Simulation summary

With optB86b-vdW, we obtain for tetragonal SeTa₂ in P4/nmm a volumetric mass density of 12.93 g/cm³ and a density of states at the Fermi energy of 0.652 per eV per atom.
Calculations on tetragonal BaCdSi in P4/nmm with r²SCAN+rVV10 yield a cell volume per atom of 27.9 A^3/atom.